## monoclinic Pd$_2$Au$_3$Sn$_2$ (C2/m, no. 12)
DFT-r2SCAN results
bulk elastic modulus: 117 GPa

## DyCu3Mn4O12 (Im-3)
r2SCAN+U results
bulk elastic modulus: 222 GPa